DFT results

With rev-vdW-DF2, we obtain for CCC adsorbed on Rh(211) a shortest adsorbate-to-substrate C–Rh bond distance of 1.92 angstrom and a r_max(C–C), adsorbate-internal bonds of 1.42 angstrom.